Simulation summary

## ScTiNi2 (P4/mmm)
r2SCAN results
cell volume per atom: 14.6 A^3/atom

## La₃CCl₃ (I4₁32, cubic)
r2SCAN, for the best-conducting or the mean polarisation results
remark: above a zero of ε1 at 1.68 eV that is too damped to count
lowest plasmon excitation energy (polarization-averaged or polarized along the best-conducting direction): 11.40 eV

## La₂MgO₄ (Cmce, orthorhombic)
r2SCAN results
cell volume per atom: 13.7 A^3/atom

## NaMg₅CdInO₈ (P-1, triclinic)
r2SCAN results
cell volume per atom: 10.4 A^3/atom

## In₂GeTe₄ (R-3m, rhombohedral)
rVV10 results
crystal density: 6.09 g/cc
energy relative to competing phases: 45 meV/atom
DOS at EF: 0.25 per eV per atom

## Ag3PSe4 (Pmn21)
HSE06 results
computed E_gap: 1.31 eV

## ZnBeS₂ (P-4m2, tetragonal)
r2SCAN+rVV10 results
net magnetic moment μ: 0.00 μB per atom

## LiCoBeSi (F-43m, cubic)
r2SCAN results
modulus of elasticity in shear: 74 GPa
Young's modulus: 190 GPa